Computed values

In the lab, LiHg (Pm-3m) shows a formation enthalpy of -20.8 kcal/mol. r2SCAN predicts that CsCl-type LiHg (space group Pm-3m, no. 221) has a formation energy of -0.38 eV per atom.